Simulation summary

* norsethite BaMg(CO$_{3}$)$_{2}$ (space group R-3c), hole trapped by its own lattice distortion: r2SCAN stabilisation energy of the self-trapped state 0.89 eV, E$_{t}$ − E$_{v}$ 2.16 eV, energy cost of the lattice distortion 1.27 eV, barrier height for site-to-site hopping 0.31 eV
* CaB$_{4}$S$_{7}$ (space group Pmn2$_{1}$), electron self-trapping: r2SCAN stabilisation energy of the self-trapped state 0.11 eV, depth of the level below the bottom of the conduction band 1.47 eV, energy cost of the lattice distortion 1.36 eV
* Zn2SnO4 (space group P4122), self-trapped electron: r2SCAN (remark: no self-trapped carrier was found) stabilisation energy of the self-trapped state 0.00 eV
* LiSr$_{2}$(CN$_{2}$)Br$_{3}$ (space group Fd-3m), hole trapped by its own lattice distortion: r2SCAN stabilisation energy of the self-trapped state 0.70 eV, E$_{t}$ − E$_{v}$ 1.60 eV, energy cost of the lattice distortion 0.90 eV, barrier height for site-to-site hopping 0.13 eV
* AgCd$_{2}$GaS$_{4}$ (space group I-42m), hole trapped by its own lattice distortion: r2SCAN (remark: no self-trapped carrier was found) stabilisation energy of the self-trapped state 0.00 eV
* sulvanite-type Cu$_{3}$VTe$_{4}$, hole trapped by its own lattice distortion: r²SCAN+rVV10 (remark: no self-trapped carrier was found) stabilisation energy of the self-trapped state 0.00 eV
* Na3DyCl6 (space group P21/c), self-trapped electron: r²SCAN+rVV10 stabilisation energy of the self-trapped state 0.83 eV, depth of the level below the bottom of the conduction band 1.94 eV, energy cost of the lattice distortion 1.11 eV
* monoclinic As2Se3 (space group P21/c), self-trapped hole: r²SCAN+rVV10 (remark: no self-trapped carrier was found) stabilisation energy of the self-trapped state 0.00 eV